* Sc1 Se4 Te1 (C2/m), 2D sheet, 1 layer: rVV10 work function 6.15 eV
* Ge1 La3 N1, film with its surfaces parallel to the (100) planes, about 10 Å thick (on the ordered crystal's own axes): HSE12s (remark: doubtful: this k-mesh is coarse for a metal) work function 1.99 eV
* Ga2 Mn1 S4 (R3m), 2D sheet, 2 layers: DFT-LDA (remark: doubtful) work function 5.76 eV
* CoTi2Si2 (P4/mbm), (100) surface, 8.8 Å film: r2SCAN meta-GGA work function 4.11 eV
* Fe1 O3 Sm1(100) surface (Pnma), 10.6 Å film: DFT (PBEsol) (remark: doubtful) work function 4.62 eV
* Ga1 Nb1 Zr1(100) surface (P4/nmm), 3.8 Å film: r²SCAN+D3(BJ)-ATM work function 3.79 eV
* Pt1 Ru2 Sc3, film with its surfaces parallel to the (101) planes, about 12 Å thick ({310} on the underlying cubic axes): r2SCAN meta-GGA work function 3.31 eV
* Co2 Sc5(001) surface (C2/c), 15.8 Å film: SOGGA work function 3.39 eV
* Mo2 P4 Ta1 W1(11-20) surface (P3m1), 8.1 Å film: r2SCAN meta-GGA work function 4.47 eV
* Ba1 Cu1 Sr2(11-20) surface (R-3m), 8.7 Å film: HSE06 hybrid DFT work function 2.43 eV
* Al5 Pd2 Zr1, film with its surfaces parallel to the (100) planes, about 10 Å thick (on the ordered crystal's own axes), with Cd for the outermost Al: r2SCAN meta-GGA work function 4.35 eV
* Ge1 Si1 Ti1 Zr1(010) surface (Pm), 12.9 Å film: r2SCAN meta-GGA work function 3.72 eV
* Co1 P1 Ti1(001) surface (Pnma), 10.2 Å film: DFT-LDA work function 3.84 eV
* BaCuSn (C2/m), (010) surface, 8.7 Å film: optB86b-vdW work function 3.40 eV
* KNa2P, (110) film, about 8 Å thick (on the ordered crystal's own axes), with Ag for the outermost Na: TASK work function 2.66 eV
* Cu2InSn (Pmmn), (100) surface, 8.1 Å film: r2SCAN meta-GGA work function 4.49 eV
* Al1 Na1 P2 Se6, neutral vacancy on the Al sublattice (V<sub>Al</sub>) in a sheet, 40-atom cell: WC (remark: doubtful) work function 6.01 eV
* monoclinic WP<sub>2</sub>(010) surface, 4.7 Å film: DFT (PBEsol) work function 4.97 eV
* Fe5Sn (P-3m1), (10-10) surface, 3.5 Å film: HSE06 hybrid DFT work function 3.57 eV
* Ni4 Si1(110) surface (I4/m), 11.5 Å film: HSEsol work function 4.56 eV
* Ag3 Ga3 In1(0001) surface (P6<sub>3</sub>/mmc), 11.9 Å film: DFT (PBEsol) work function 4.44 eV
* Mo2 Nb3 W1(100) surface (Cmmm), 4.5 Å film: r2SCAN meta-GGA (remark: doubtful: the cells may differ in a second way, such as a distortion that only some of them made, so their differences needn't come from the stated change) work function 4.38 eV
* Ta2CSb2 (R-3m), sheet, 3 layers: r²SCAN+D3(BJ) (remark: doubtful) work function 4.48 eV
* RhPdAs (P-62m), (10-10) surface, 22.3 Å film: mBEEF work function 4.69 eV